Computed values

Formula & Space group & System & Method & Remark & Formation energy [eV/atom] \\
\hline
intermetallic NbV$_3$Rh$_4$In$_2$ & Amm2 & - & PBEsol & - & -0.35 \\
Sc$_6$As$_2$SeS$_3$ & C2 & - & PBEsol & - & -1.78 \\
SrB2C2 & I4/mcm & - & GAM & - & -0.02 \\
AlBiNi$_2$Ti$_2$ & I$\bar{4}$2d & - & SOGGA & - & -0.41 \\
Li$_2$SnS$_2$Se & Cmc2$_1$ & - & HSE06 & - & -0.97 \\
Cu$_2$ZnSiTe$_4$ & P1 & - & PBEsol & - & -0.13 \\
SnGeSTe & Pm & atomically thin sheet, 1 layer & rVV10 & - & -0.22 \\
Hf$_6$C$_3$N$_2$O & C2/m & - & HSE06 & doubtful: it includes the strain energy of another functional's geometry & -1.61 \\